DFT results

| formula | space group | method | result | measured |
|---|---|---|---|---|
| 2H-MoSe2 | - | r2SCAN+D4 | density 6.68 g/cc; energy relative to competing phases -238 meV/atom | density = 6.9 g/cm³ (2H) |
| tetragonal Al2Cu3Te4I | I-4m2 | r2SCANh | volume 27.4 A^3/atom | - |
| rhombohedral RuCoF6 | R-3 | PBE | E_f -1.75 eV atom⁻¹ | - |
| Ti7O9 | C2/m | r²SCAN | E_f -2.93 eV atom⁻¹ | - |